Simulation summary

## single aluminum adatom on one pseudomorphic layer of Al on Ru(0001)
r²SCAN+rVV10 results
remark: not checked against measurements; the added element's arrangement is assumed
hopping barrier along the easiest diffusion direction: 0.230 eV